DFT results

We ran r2SCAN+rVV10 on the (0001) surface of GaN, three quarters of its topmost gallium atoms capped by NH2 and the remainder by NH3, following adsorption of 3.8 HCl per square nanometer (1.05 nm² supercell) (remark: a rebuilt layer, which a real surface needn't reach; from a provisional projection; the polar slab has an unscreened field) and found that its mean ICOHP of the intact Ga–N back bonds before modification, for surface Ga bonded to 1 Cl of the added atoms is -5.98 eV and its ICOHP_avg,after of retained Ga–N back bonds for surface Ga coordinated by 1 added Cl is -5.87 eV.